Simulation summary

formula, symmetry, theory, magnetic moment per atom [Bohr magnetons per atom]
tin(II) fluoride, P41, HSE06+D3, 0.0
vanadium(III) oxide chloride, Pmmn, r²SCAN+U, 0.0
Mg2PtO4, Imma, r²SCAN+rVV10, 0.0
Cd3GaSb3, C2221, r²SCAN+rVV10, 0.0
Hg3O2(SO4), Cm, r²SCAN+rVV10, 0.0
pyrochlore mercury pyroantimonate, -, r2SCAN, 0.0
CaMg2TeO6, P-1, r2SCAN, 0.0
LaN, P63/mmc, PBE, 0.0
thallium lead iodide, Cmcm, PBE, 0.0
Ir1 Li1 Lu1 Sb1, F-43m, PBE, 0.0
LiMnNiGe, F-43m, PBE, 1.0
Cr1 F1 O1, P-3, r²SCAN+rVV10, 0.0